LaPtInGa2 in P4/nmm, (100) facet, 6.6 Å thick layer / HISS+SOC / work function: 4.08 eV
Hf2TiTe6, neutral Te vacancy (next to 3 Hf) in a sheet, 27-atom cell / rev-vdW-DF2 / work function: 4.66 eV
Pt3Al2 in P63/mmc, (0001) facet, 19.4 Å thick layer / SOGGA / work function: 4.86 eV
Zr5TiC6 in C2/m, (100) facet, 20.8 Å thick layer / r2SCAN+SOC (remark: doubtful) / work function: 4.01 eV
Ti3Nb2Al2 in R-3m, (0001) facet, 6.7 Å thick layer / DFT-r2SCAN / work function: 3.14 eV
Co2Pd in P-62m, (10-10) facet, 11.7 Å thick layer / DFT-HSE06 / work function: 4.33 eV
Hf2CSe in P63/mmc, (11-20) surface, 5.1 Å film / DFT-r2SCAN / work function: 3.76 eV
W2Cr in I4/mmm, (101) facet, 11.6 Å thick layer / HSEsol / work function: 3.76 eV
Ca2PtAu in Amm2, (010) facet, 3.9 Å thick layer / HSE12s / work function: 2.66 eV
BaAg2BSe4 in I-42m, (100) surface, 10.2 Å film / DFT-PBEsol / work function: 5.08 eV
HfSnSe2Te2 in C2/m, (100) facet, 12.4 Å thick layer / r2SCAN-L / work function: 5.52 eV
Ni2GaP in P21/c, (001) facet, 7.8 Å thick layer / BEEF-vdW / work function: 4.84 eV
La8PtAu2 in C2/m, (110) facet, 5.0 Å thick layer / BLYP / work function: 1.35 eV
AuAg4In, film, in (100) orientation,, approximately 13 Å thick, indexed in the ordered unit cell, with Cu on the outermost Ag sites / DFT-r2SCAN / work function: 4.50 eV
Au2SnSb in R-3m, (11-20) surface, 8.1 Å film / r2SCAN+SOC / work function: 4.60 eV
Sc2Se in Pnma, (100) facet, 14.4 Å thick layer / HSE12 / work function: 3.41 eV